Simulation summary

C [Fd-3m], struck C lattice atom, bonded to 4 C, 184-atom cell at 0 K, kicked along [-1 -0.52 -0.09], 43° from pointing at a bonded neighbour, on a line that passes 0.8 Å from the C atom 2.4 Å ahead, one trajectory after a recoil of 39.1 eV by DFT (r2SCAN) (remark: not checked against measurements) → maximum potential energy along the trajectory relative to the perfect crystal 33.63 eV
SiC [F-43m], recoiling C atom, bonded to 4 Si, 184-atom cell at 0 K, kicked along [0.75 0.4 1], 54° from pointing at a bonded neighbour, on a line that passes 1.0 Å from the C atom 2.9 Å ahead, one trajectory after a recoil of 27.1 eV by PBEsol on r2SCAN geometries (remark: not checked against measurements) → maximum potential energy along the trajectory relative to the perfect crystal 20.91 eV
Si₃N₄, struck N lattice atom, β-Si3N4 structure, on a threefold axis, bonded to 3 Si, 182-atom cell at 0 K, kicked about 3° off [0001], 87° from pointing at a bonded neighbour, on a line that passes 0.1 Å from the N atom 2.9 Å ahead, one trajectory after a recoil of 17.2 eV by HSE06 on r2SCAN geometries (remark: not checked against measurements) → maximum potential energy along the trajectory relative to the perfect crystal 15.02 eV
Al₂O₃, struck O lattice atom, corundum structure, bonded to 4 Al, 190-atom cell at 0 K, kicked along [-0.77 -0.23 1 0.05], 53° from pointing at a bonded neighbour, on a line that passes 0.6 Å from the O atom 2.5 Å ahead, one trajectory after a recoil of 24.8 eV by DFT (r2SCAN) (remark: not checked against measurements) → maximum potential energy along the trajectory relative to the perfect crystal 20.34 eV
SiGe [F-43m], struck Si lattice atom, bonded to 4 Ge, 144-atom cell at 0 K, kicked along [-1 -0.72 0.65], 11° from pointing at a bonded neighbour, on a line that passes 0.5 Å from the Ge atom 2.4 Å ahead, one trajectory after a recoil of 20.6 eV by HSE06 on r2SCAN geometries (remark: not checked against measurements) → maximum potential energy along the trajectory relative to the perfect crystal 16.84 eV
Ge [Fd-3m], struck Ge lattice atom, bonded to 4 Ge, 144-atom cell at 0 K, kicked along [-1 -0.32 -0.49], 54° from pointing at a bonded neighbour, on a line that passes 0.6 Å from the Ge atom 4.7 Å ahead, one trajectory after a recoil of 14.3 eV by r2SCAN molecular dynamics → potential energy relative to the perfect crystal at 6.68 fs 0.80 eV, potential energy relative to the perfect crystal at 8.56 fs 1.21 eV, potential energy relative to the perfect crystal at 12.41 fs 2.13 eV, potential energy relative to the perfect crystal at 18.49 fs 3.32 eV, potential energy relative to the perfect crystal at 27.13 fs 4.15 eV, potential energy relative to the perfect crystal at 41.17 fs 5.92 eV
SiO₂, struck O lattice atom, α-quartz structure, bonded to 2 Si, 180-atom cell at 0 K, kicked along [1 -0.75 -0.25 0.2], 66° from pointing at a bonded neighbour, on a line that passes 1.4 Å from the O atom 3.0 Å ahead, one trajectory after a recoil of 17.2 eV by RPBE on r2SCAN geometries (remark: not checked against measurements; may be off, as a trajectory didn't conserve energy well) → maximum potential energy along the trajectory relative to the perfect crystal 12.82 eV
Si [Fd-3m], recoiling Si atom, bonded to 4 Si, 144-atom cell at 0 K, kicked about 3° off [111], 3° from pointing at a bonded neighbour, on a line that passes 0.1 Å from the Si atom 2.4 Å ahead, one trajectory after a recoil of 13.1 eV by r2SCAN molecular dynamics → potential energy relative to the perfect crystal at 36.44 fs 5.62 eV, potential energy relative to the perfect crystal at 55.87 fs 9.43 eV, potential energy relative to the perfect crystal at 84.31 fs 10.43 eV
WS₂, struck S lattice atom, 2H polytype, bonded to 3 W, 150-atom cell at 0 K, at r2SCAN+rVV10's lattice, kicked about 3° off the line of one of its bonds, away from that neighbour, 98° from pointing at a bonded neighbour, 133° from the c axis, on a line that passes 0.3 Å from the S atom 4.8 Å ahead, one trajectory after a recoil of 9.95 eV by DFT (r2SCAN) (remark: not checked against measurements) → maximum potential energy along the trajectory relative to the perfect crystal 9.27 eV
MgO [Fm-3m], struck O lattice atom, bonded to 6 Mg, 184-atom cell at 0 K, kicked along [-0.24 -0.73 1], 37° from pointing at a bonded neighbour, on a line that passes 0.7 Å from the O atom 2.9 Å ahead, one trajectory after a recoil of 24.8 eV by RPBE on r2SCAN geometries (remark: not checked against measurements) → maximum potential energy along the trajectory relative to the perfect crystal 19.11 eV
Si₂N₂O, struck O lattice atom, sinoite structure, axes c < b < a, bonded to 2 Si, 200-atom cell at 0 K, kicked about 3° off the line of one of its bonds, away from that neighbour, 29° from pointing at a bonded neighbour, 99° from the c axis, on a line that passes 0.5 Å from the N atom 2.7 Å ahead, one trajectory after a recoil of 20.6 eV by DFT (r2SCAN) (remark: not checked against measurements) → maximum potential energy along the trajectory relative to the perfect crystal 16.77 eV
AlN [P63mc], recoiling N atom, wurtzite structure, bonded to 4 Al, 192-atom cell at 0 K, kicked about 3° off the line of one of its bonds, towards that neighbour, 3° from pointing at a bonded neighbour, 71° from the c axis, on a line that passes 0.1 Å from the Al atom 1.9 Å ahead, one trajectory after a recoil of 39.1 eV by PBEsol on r2SCAN geometries (remark: not checked against measurements) → maximum potential energy along the trajectory relative to the perfect crystal 27.04 eV
GaAs [F-43m], struck As lattice atom, bonded to 4 Ga, 144-atom cell at 0 K, kicked along [0.17 -1 0.01], 48° from pointing at a bonded neighbour, on a line that passes 1.6 Å from the Ga atom 4.4 Å ahead, one trajectory after a recoil of 15.7 eV by RPBE on r2SCAN geometries (remark: not checked against measurements) → maximum potential energy along the trajectory relative to the perfect crystal 11.28 eV
HfO₂, struck O lattice atom, monoclinic baddeleyite structure, axes a < b < c, β = 99°, bonded to 4 Hf, 192-atom cell at 0 K, kicked about 3° off [010], 48° from pointing at a bonded neighbour, on a line that passes 0.4 Å from the O atom 2.7 Å ahead, one trajectory after a recoil of 24.8 eV by HSE06 on r2SCAN geometries (remark: not checked against measurements; may be off, as a trajectory didn't conserve energy well) → maximum potential energy along the trajectory relative to the perfect crystal 18.09 eV